Computed values

Task: estimate the HSE06 hybrid DFT result for Rh on the Al site in ordered In$_{0.25}$Al$_{0.75}$As (P$\bar{4}$3m) (atomically ordered alloy).
Answer: distance from the Rh atom to its nearest neighbour, As (charge -2) 2.44 Å and displacement of the Rh atom from the lattice site (charge -2) 0.12 Å